Simulation summary

r2SCANh gives HgTi<sub>2</sub>O<sub>5</sub> (P-1, No. 2) a formation energy per atom of -2.6 eV atom⁻¹.
r2SCAN+U gives CsK2Na3Mo6O12 (P-3m1) a formation energy per atom of -1.9 eV atom⁻¹.
r2SCAN+rVV10 predicts that MgSi(BO<sub>3</sub>)<sub>2</sub> (R-3, No. 148) has a formation energy per atom of -2.8 eV atom⁻¹.
r2SCAN meta-GGA gives Mg<sub>2</sub>CdAs<sub>2</sub> (I4<sub>1</sub>/acd, No. 142) a formation energy per atom of -0.6 eV atom⁻¹.
r2SCAN meta-GGA predicts that CoAl5Te3O18 (Cmm2) has a formation energy per atom of -2.2 eV atom⁻¹.
rev-vdW-DF2 predicts that Ge<sub>2</sub>Sb<sub>2</sub>Te<sub>3</sub> (R-3m, No. 166) has a formation energy per atom of 0.0 eV atom⁻¹.
r2SCAN meta-GGA predicts that CuZn<sub>2</sub>S<sub>2</sub>I (P3m1, No. 156) has a formation energy per atom of -0.7 eV atom⁻¹.
r2SCAN+U gives FeV<sub>2</sub>O<sub>6</sub> (C2/c, No. 15) a formation energy per atom of -2.2 eV atom⁻¹. When FeV2O6 (phase not stated) is measured, the formation enthalpy is -1899 kJ/mol (298 K).
r2SCAN meta-GGA predicts that Ba<sub>4</sub>Pt<sub>5</sub>Cd (C2/m, No. 12) has a formation energy per atom of -0.8 eV atom⁻¹.
r2SCAN meta-GGA predicts that copper(II) tantalate (P2<sub>1</sub>/c, No. 14) has a formation energy per atom of -2.6 eV atom⁻¹.
r2SCAN meta-GGA predicts that MnFeNi<sub>2</sub>B<sub>4</sub> (Imm2, No. 44) has a formation energy per atom of -0.3 eV atom⁻¹.
r2SCAN+rVV10 predicts that ZnIn<sub>3</sub>AsSe<sub>4</sub> (R3m, No. 160) has a formation energy per atom of -0.6 eV atom⁻¹.
r2SCAN+D4 gives ScBr<sub>2</sub>Cl (C2/m, No. 12) a formation energy per atom of -2.1 eV atom⁻¹.
HSE06 hybrid DFT gives Sr<sub>3</sub>BP<sub>3</sub> (P6<sub>3</sub>/m, No. 176) a formation energy per atom of -0.9 eV atom⁻¹.
r2SCAN+U gives Cu2CdO4 (I41/a) a formation energy per atom of -0.8 eV atom⁻¹.
r2SCAN meta-GGA gives AgGaAl (P3m1, No. 156) a formation energy per atom of 0.0 eV atom⁻¹.